DFT results

Calculations on an O vacancy near the interface of orthorhombic HfO2(100) on amorphous SiO2 (3.0 Å into the orthorhombic HfO2 from interface 1, at a site bonded to 4 Hf) with r2SCAN (remark: one site in one model; shallow levels aren't counted) yield a lowest-energy charge state with the Fermi level at the valence-band maximum of orthorhombic HfO2 of 2 e and a lowest-formation-energy charge state at the CBM of orthorhombic HfO2 of -2 e.